DFT results

| Crystal | System | Theory | Remark | Result |
|---|---|---|---|---|
| Cr located at the Σ7 (321)[-111] symmetrical tilt grain boundary in body-centred cubic Mo | one solute atom per 0.93 nm² | r²SCAN | only its sign was checked against measurements | free-surface minus interface segregation energy per solute atom (Rice-Wang, negative = embrittling), with the most stable site on either fracture surface -0.04 eV; solute-induced change in work of separation, with the solute at its most stable site on either fracture surface -0.01 J/m^2 |
| low-density a-InGaZnO4 (ρ = 4.75 g/cm³) | O atom (bonded to 3 In; 2.38 Å from the defect) at an O vacancy holding one H (charge -1; as H on metal; the missing O was bonded to 3 In; nearest metals In at 1.7 Å, In at 1.7 Å, In at 2.2 Å, Zn at 3.1 Å and Zn at 3.3 Å) | r²SCAN | such values missed their lab check; a learned potential made the glass; it may ionize in a larger cell; metals trap two of the electrons, and in HSE06 such forms are almost never as stable as charge +1 | NQCC C_Q for ¹⁷O 3.76 MHz; quadrupole asymmetry parameter η 0.56 |
| hydroxylated (-111) surface of monoclinic HfO2 with 2.3 terminal OH/nm² and 2.3 bridging OH/nm² | band of the antisymmetric Si-Cl stretch of Cl bonded to Hf and Si (one mode per cell) at the reacting site after the step O-H* + Si(nPr)Cl3 → O-Si(nPr)Cl2* + HCl, 1.3 nm² cell | r2SCAN+rVV10 | such values missed their lab check in r2SCAN+rVV10; the product may have lower forms | harmonic normal-mode frequency 305 cm^-1; harmonic wavenumber ν̃ of the deuterated analogue (D instead of H) 292 cm^-1 |
| amorphous Ga-Zn oxide (Ga:Zn = 1:2) | metal with a share of the trapped electrons at interstitial H (charge -1; with two electrons trapped on metals) | r2SCAN ΔSCF | not checked against measurements; a learned potential made the glass; some sites may ionize in a larger cell; some sites aren't minima in HSE06; most sites include a lasting rearrangement of the glass; most sites are probably less stable than at charge +1 | dispersion (1 s.d.) of gallium 2p core-level shifts among the 18 such sites occupied by gallium 0.34 eV |
| interstitial O near the a-Al2O3/a-In3GaZn2O8 interface | 2.8 Å into the amorphous In3GaZn2O8 from interface 1, bonded to 1 In + 1 O + 1 Zn at charge +2, bonded to 1 Al + 2 In + 1 Zn at charge -2 | TASK | one site in one model; the glass itself may hold the carrier; not converged with the cell's size; its depth differs with its charge; the same calculation in HSE06 missed its lab check | (0/-2) charge transition level above the VBM of amorphous In3GaZn2O8 0.48 eV |
| interstitial C near the interface of SiO2 on 4H-SiC(11-20) | 1.3 Å into the amorphous SiO2 from interface 2, bonded to 1 C + 1 H + 1 O + 1 Si at charge +2, bonded to 1 O + 2 Si at charge -2 | TASK | one site in one model; the defect moves or rebonds away from this site; the same calculation in HSE06 missed its lab check | trap energy E_T − E_V for the +2/0 transition, with E_V of 4H-SiC 0.23 eV |
| wurtzite gallium nitride | S–Fe complex (S_N–Fe_Ga), charge 0, spin 2, about Cs symmetry, nucleus: Fe with 3 N at 1.97 to 2.05 Å and 1 S at 2.29 Å, part of the defect and with the most spin | DD-PBE0 on HSE06 geometries | transition-metal guests' couplings missed their lab check; the orbital term is left out, and may be large | ⁵⁷Fe Fermi contact coupling -8.30 MHz; ⁵⁷Fe dipolar hyperfine parameter A_dip (A∥ = A_iso + 2A_dip) 5.55 MHz |
| Si (Fd-3m) with Zn on 3.12% of the Si sites (1.5×10²¹ cm⁻³) | periodic array of neutral dopants, at the undoped r2SCAN lattice, no spin-orbit coupling | r²SCAN | not checked against measurements | p/N_A 2 |
| lone Al adatom on bare anatase TiO2(101) | - | transition-state theory on rev-vdW-DF2 with r2SCAN+rVV10's prefactor | the same calculation in r2SCAN+rVV10 missed its lab check on barriers; the adatom is metastable, as it's lower once it enters or rearranges the surface; it lies within the top layers, so is no ordinary adatom | adatom hop rate per path along the easy diffusion direction at 25 °C 2.9e-09 s⁻¹; adatom hop rate per path along the easy diffusion direction at 100 °C 9.3e-05 s⁻¹; adatom hop rate per path along the easy diffusion direction at 250 °C 13 s⁻¹; adatom hop rate per path along the easy diffusion direction at 400 °C 9900 s⁻¹ |
| gas-phase reaction WO2ClI + HI → WO2I2 + HCl | - | r2SCAN-D4//ωB97X-D3(BJ) | the same calculation in ωB97M-V missed its lab check on transition metals' reaction enthalpies | enthalpy change of the reaction at 298 K 6.0 kJ mol⁻¹ |
| Al(N(CH3)2)2(dmap) adsorbed on Al-terminated Ni2Al3(10-11) | dmap: 1-dimethylamino-2-propoxide | rev-vdW-DF2 | - | nearest-neighbor distance from adsorbate Al to surface Al 2.51 Å; d_min(O–Al), adsorbate O to surface Al 1.92 Å; d_min(N–Al), adsorbate N to surface Al 2.04 Å; d_C–C of the adsorbed species 1.52 Å; Al–O bond length in the adsorbate 1.92 Å; C–O bond length in the adsorbate 1.45 Å |
| shorted parallel-plate capacitor made of (0001)-oriented WZ Al0.67Sc0.33N and (111)-oriented, titanium-terminated TiN electrodes | 8 cation planes thick, ordered alloy with zigzag chains of the rarer cation, rock-salt TiN strained to fit the film, abrupt single-domain model, with 1 N removed and 1 O added for each outermost cation at its top interface, polarized toward the top interface | TASK on r2SCAN+rVV10 geometries | not checked against measurements; the electrode is strained by up to 5.6%; a band edge is near the Fermi level in r2SCAN+rVV10, so carriers may spill into the film | out-of-plane electric field E_z inside the film (negative if antiparallel to P) -2.6 MV/cm |